DFT results

Crystal & Symmetry & System & Theory & Remark & Result \\
\hline
MgPdPtZr & F-43m & (110) slab, 11.4 Å thick film & DFT-HSE06 & doubtful: it includes the strain energy of another functional's geometry & γ_surf 1.4 J m-2 \\
Hf3Si & I4/mmm & - & WC & - & calculated electronic band gap 0.0 eV \\
CaPPt3 & I4mm & (100) slab, 8.0 Å thick film & DFT-r2SCAN & - & average nearest-neighbour interatomic distance 2.401 angstrom; z_max − z_min of the slab's atomic positions 6.556 angstrom; minimum distance between any two atoms 2.218 angstrom \\
In2La3 & Immm & - & DFT-PBEsol & - & DOS near EF (about ±0.4 eV) 0.976 states/eV per atom \\
IrTa4W3 & Pmmm & Nb_Ta (next to 2 Ir and 6 W), sublattice concentration 1/16 & DFT-PBEsol & - & DOS near EF (about ±0.4 eV) 0.522 states/eV per atom \\
Al3GeV12 & Pmmm & Ga_Al (site 2 of 2), sublattice concentration 1/6 & DFT-r2SCAN & - & unit cell dimension a 4.696 angstrom; lattice parameter b 4.743 angstrom; c lattice constant 9.727 angstrom; mean dopant–neighbour distance over the 12 closest atoms 2.671 angstrom; relative change in mean atomic volume -0.206 % \\
Ag2F4Pd & P2_1/c & (010) slab, 13.1 Å thick film & DFT-HSE06 & - & calculated Eg^dir 3.123 eV \\
Ag2Cu3 & R-3m & (10-11) slab, 4.7 Å thick film & DFT-r2SCAN & - & DOS near EF (about ±0.2 eV) 0.264 states/eV per atom \\
BaSr5O6 & C2/m & (010) surface, 5.5 Å film & SG4 & - & calculated electronic band gap 0.9 eV \\
La2Cd2PSbO2 & P4mm & F substituting for O, 1 in 8 & DFT-PBEsol & - & substitutional energy 0.5 eV \\
Mo2Ta2W3 & R-3m & - & DFT-HSE06 & - & calculated electronic band gap 0.0 eV \\
La3Co & Pnma & (001) surface, 6.5 Å film & r2SCAN+rVV10 & - & DOS near EF (about ±0.2 eV) 1.273 states/eV per atom \\
Al4La2NiPt3 & P-4m2 & V_Pt[0] (5-fold site), vs. pure elements, 30 atoms/cell & DFT-r2SCAN & - & energy of formation 3.5 eV \\
RhPt2Zn & I4/mmm & (100) surface, 5.8 Å film & optPBE-vdW & - & DOS near EF (about ±0.2 eV) 0.986 states/eV per atom; maximum site-projected spin moment 0.000 μB \\
MgCuIn4 & I4/mcm & Au substituting for Cu, 1 in 4 & SCAN+rVV10 & - & DOS near EF (about ±0.4 eV) 0.276 states/eV per atom \\
HgZn3Se4 & Cm & - & DFT (LDA) & doubtful: it includes the strain energy of another functional's geometry & heat of formation -0.5 eV/atom \\